First-principles data

crystal  symmetry  functional  E_mix (ref. Pb5SnS6 and Pb5SnSe6, both P2/m) [meV atom⁻¹]
monoclinic Pb5SnSe5S  Pm, no. 6  PBEsol  3.915